First-principles data

Aurivillius-phase barium bismuth tantalate [I4/mmm] / DFT (r2SCAN) / mean Bader atomic volume of barium: 19.9 Å³ / mean Bader atomic volume of bismuth: 19.0 Å³ / mean Bader atomic volume of tantalum: 9.0 Å³ / mean Bader atomic volume of oxygen: 12.9 Å³
tetragonal SnNi2BaSb [P4/nmm] / DFT (r2SCAN) / volume: 21.9 Å^3/atom